G0W0@ωB97X-D3(BJ)//ωB97X-D3(BJ) predicts that gaseous HfCl4(thf) (name: tetrachloro(tetrahydrofuran)hafnium) (remark: not checked against measurements) has an ionisation energy of occupied level 7, counted from the highest, degenerate levels grouped of 12.5 eV, an ionisation energy of occupied level 8, counted from the highest, degenerate levels grouped of 12.9 eV, an ionisation energy of occupied level 9, counted from the highest, degenerate levels grouped of 13.2 eV, an ionisation energy of occupied level 10, counted from the highest, degenerate levels grouped of 13.4 eV, an ionisation energy of occupied level 11, counted from the highest, degenerate levels grouped of 13.5 eV and an ionisation energy of occupied level 12, counted from the highest, degenerate levels grouped of 13.8 eV.
G0W0@ωB97X-D3(BJ)//ωB97X-D3(BJ) gives gaseous TaCl3(OiPr) (name: trichloro(isopropoxo)tantalum) (remark: not checked against measurements) an ionisation energy of occupied level 7, counted from the highest, degenerate levels grouped of 12.5 eV, an ionisation energy of occupied level 8, counted from the highest, degenerate levels grouped of 12.9 eV, an ionisation energy of occupied level 9, counted from the highest, degenerate levels grouped of 13.2 eV, an ionisation energy of occupied level 10, counted from the highest, degenerate levels grouped of 13.6 eV, an ionisation energy of occupied level 11, counted from the highest, degenerate levels grouped of 13.8 eV and an ionisation energy of occupied level 12, counted from the highest, degenerate levels grouped of 13.9 eV.
G0W0@ωB97X-D3(BJ)//ωB97X-D3(BJ) predicts that gaseous NI (name: nitrogen monoiodide) (remark: not checked against measurements) has an ionisation energy of occupied level 7, counted from the highest, degenerate levels grouped of 24.7 eV and an ionisation energy of occupied level 8, counted from the highest, degenerate levels grouped of 26.8 eV.
G0W0@ωB97X-D3(BJ)//ωB97X-D3(BJ) predicts that gaseous WO(NMe2)2 (name: bis(dimethylamido)oxotungsten) (remark: not checked against measurements) has an ionisation energy of occupied level 7, counted from the highest, degenerate levels grouped of 12.8 eV, an ionisation energy of occupied level 8, counted from the highest, degenerate levels grouped of 13.2 eV, an ionisation energy of occupied level 9, counted from the highest, degenerate levels grouped of 13.8 eV, an ionisation energy of occupied level 10, counted from the highest, degenerate levels grouped of 14.3 eV, an ionisation energy of occupied level 11, counted from the highest, degenerate levels grouped of 15.7 eV and an ionisation energy of occupied level 12, counted from the highest, degenerate levels grouped of 16.0 eV.
G0W0@ωB97X-D3(BJ)//ωB97X-D3(BJ) gives gaseous RhCp(CO)2 (name: dicarbonyl(cyclopentadienyl)rhodium) (remark: not checked against measurements) an ionisation energy of occupied level 7, counted from the highest, degenerate levels grouped of 13.5 eV, an ionisation energy of occupied level 8, counted from the highest, degenerate levels grouped of 14.0 eV, an ionisation energy of occupied level 9, counted from the highest, degenerate levels grouped of 14.4 eV, an ionisation energy of occupied level 10, counted from the highest, degenerate levels grouped of 15.4 eV, an ionisation energy of occupied level 11, counted from the highest, degenerate levels grouped of 15.7 eV and an ionisation energy of occupied level 12, counted from the highest, degenerate levels grouped of 15.8 eV.
G0W0@ωB97X-D3(BJ)//ωB97X-D3(BJ) gives gaseous LaCl3(OMe2) (name: trichloro(dimethyl ether)lanthanum) (remark: not checked against measurements) an ionisation energy of occupied level 7, counted from the highest, degenerate levels grouped of 15.8 eV, an ionisation energy of occupied level 8, counted from the highest, degenerate levels grouped of 18.0 eV, an ionisation energy of occupied level 9, counted from the highest, degenerate levels grouped of 18.1 eV, an ionisation energy of occupied level 10, counted from the highest, degenerate levels grouped of 22.8 eV, an ionisation energy of occupied level 11, counted from the highest, degenerate levels grouped of 22.9 eV and an ionisation energy of occupied level 12, counted from the highest, degenerate levels grouped of 23.4 eV.
G0W0@ωB97X-D3(BJ)//ωB97X-D3(BJ) gives gaseous BFI (name: fluoroiodoboron) (remark: not checked against measurements) an ionisation energy of occupied level 7, counted from the highest, degenerate levels grouped of 17.4 eV, an ionisation energy of occupied level 8, counted from the highest, degenerate levels grouped of 17.7 eV, an ionisation energy of occupied level 9, counted from the highest, degenerate levels grouped of 20.1 eV, an ionisation energy of occupied level 10, counted from the highest, degenerate levels grouped of 22.1 eV and an ionisation energy of occupied level 11, counted from the highest, degenerate levels grouped of 39.1 eV.
G0W0@ωB97X-D3(BJ)//ωB97X-D3(BJ) gives gaseous InH(NMe2) (name: (dimethylamido)hydridoindium) (remark: not checked against measurements) an ionisation energy of occupied level 7, counted from the highest, degenerate levels grouped of 12.9 eV, an ionisation energy of occupied level 8, counted from the highest, degenerate levels grouped of 13.2 eV, an ionisation energy of occupied level 9, counted from the highest, degenerate levels grouped of 13.6 eV, an ionisation energy of occupied level 10, counted from the highest, degenerate levels grouped of 14.8 eV, an ionisation energy of occupied level 11, counted from the highest, degenerate levels grouped of 15.2 eV and an ionisation energy of occupied level 12, counted from the highest, degenerate levels grouped of 15.8 eV.
G0W0@ωB97X-D3(BJ)//ωB97X-D3(BJ) gives gaseous HfCl(NMe2)2 (name: chlorobis(dimethylamido)hafnium) (remark: not checked against measurements) an ionisation energy of occupied level 7, counted from the highest, degenerate levels grouped of 11.9 eV, an ionisation energy of occupied level 8, counted from the highest, degenerate levels grouped of 12.4 eV, an ionisation energy of occupied level 9, counted from the highest, degenerate levels grouped of 13.2 eV, an ionisation energy of occupied level 10, counted from the highest, degenerate levels grouped of 13.5 eV, an ionisation energy of occupied level 11, counted from the highest, degenerate levels grouped of 14.0 eV and an ionisation energy of occupied level 12, counted from the highest, degenerate levels grouped of 15.3 eV.
G0W0@ωB97X-D3(BJ)//ωB97X-D3(BJ) predicts that gaseous PH2(NiPr2) (name: (diisopropylamino)phosphine) has an ionisation energy of occupied level 7, counted from the highest, degenerate levels grouped of 13.1 eV, an ionisation energy of occupied level 8, counted from the highest, degenerate levels grouped of 13.7 eV, an ionisation energy of occupied level 9, counted from the highest, degenerate levels grouped of 14.0 eV, an ionisation energy of occupied level 10, counted from the highest, degenerate levels grouped of 14.3 eV, an ionisation energy of occupied level 11, counted from the highest, degenerate levels grouped of 15.0 eV and an ionisation energy of occupied level 12, counted from the highest, degenerate levels grouped of 15.9 eV.
G0W0@ωB97X-D3(BJ)//ωB97X-D3(BJ) predicts that gaseous C4F10 (name: decafluorobutane) has an ionisation energy of occupied level 7, counted from the highest, degenerate levels grouped of 17.6 eV, an ionisation energy of occupied level 8, counted from the highest, degenerate levels grouped of 17.9 eV, an ionisation energy of occupied level 9, counted from the highest, degenerate levels grouped of 18.3 eV and an ionisation energy of occupied level 10, counted from the highest, degenerate levels grouped of 20.0 eV.
G0W0@ωB97X-D3(BJ)//ωB97X-D3(BJ) gives gaseous Nb(NtBu)Cl3 (name: (tert-butylimido)trichloroniobium) (remark: not checked against measurements) an ionisation energy of occupied level 7, counted from the highest, degenerate levels grouped of 13.3 eV, an ionisation energy of occupied level 8, counted from the highest, degenerate levels grouped of 13.6 eV, an ionisation energy of occupied level 9, counted from the highest, degenerate levels grouped of 14.4 eV, an ionisation energy of occupied level 10, counted from the highest, degenerate levels grouped of 15.7 eV, an ionisation energy of occupied level 11, counted from the highest, degenerate levels grouped of 16.0 eV and an ionisation energy of occupied level 12, counted from the highest, degenerate levels grouped of 18.2 eV.